DFT results

We ran r²SCAN on NiSbF (Pmn21, orthorhombic) and found that its absolute value of the spin moment μS at the Ni site (SOC included) is 1.09 Bohr magnetons.
We ran r2SCAN+rVV10 on C30H26F8S2 (P-1) and found that its EFG Vzz (S) is 19.1 ×10²¹ V/m², its η of the EFG at S is 0.99, its magnitude of CQ(S) is 32.1 MHz and its position of the highest-frequency peak in the sulfur NQR spectrum is 18.5 MHz.